Simulation summary

Formula & Symmetry & Case & Theory & Result \\
\hline
rhombohedral Al$_5$N$_2$As$_2$Sb & R3m, #160 & - & r2SCAN meta-GGA & cell volume per atom 18.4 Å³/atom \\
HfWRuC & P-6m2 & on the lattice of TiWRuC & SCAN & DOS within ~0.2 eV of E$_F$ 0.384 states/eV per atom \\